compound; space group; system; functional; calculated band gap [eV]; experimental value
WMnMoAl; F4̄3m, no. 216; -; HSE; 0.00; -
Sn₂Au₄SbBi; I4/mmm, no. 139; -; HSE; 0.00; -
Nb₄AsP₃; C2, no. 5; -1.5% biaxial strain in the (001) plane; HSE; 0.00; -
Ag3PdNi; P2/m; at 4 GPa; r²SCAN; 0.00; -
MgSiO₃ post-perovskite; -; -; HSE; 7.10; MgSiO3 (enstatite, Pbca): band gap = 8.8 eV (300 K, normal-incidence specular reflectance)
Ga₄TeSe₂S; Pm, no. 6; -; HSE06+D3(BJ); 1.43; -
L12 PdCu3; Pm-3m; at 4.5 GPa; r²SCAN; 0.00; PdCu3 (Fm-3m) at ambient pressure: band gap = 0 eV (a metal, no gap)
Mo₃Cu₂; I4/mmm, no. 139; -; mBEEF; 0.00; -